| Formula | Space group | Functional | Remark | Highest phonon wavenumber at q = 0 (without LO–TO splitting) [cm^-1] |
|---|---|---|---|---|
| cubic strontium fluorotitanate | Fm-3m, #225 | r2SCAN | has imaginary modes; without LO-TO splitting | 643 |